formula, symmetry, system, functional, result
VO₂, Pnma, sheared by +1.8% between the [100] and [001] axes, GGA-PBEsol, nearest-neighbor distance averaged over all atoms 1.790 angstrom; smallest first-neighbour distance of vanadium 1.751 angstrom; distance from vanadium to the furthest atom in its first coordination sphere 1.941 angstrom
PbGe5, P21, +1% biaxial strain in the (001) plane, GGA-PBEsol, cell length a 6.108 angstrom; length of lattice vector b 6.135 angstrom; c 7.322 angstrom; volumetric mass density 6.904 g/cm3; nearest-neighbor distance averaged over all atoms 2.543 angstrom; smallest first-neighbour distance of lead 2.787 angstrom